When Sn₃U (space group P4/mmm) is calculated with MGGAC, the magnetic moment is 0.0 μB/atom.
When SnMnInTlI₆ (space group R3) is calculated with PBEsol, the magnetic moment is 0.5 μB/atom.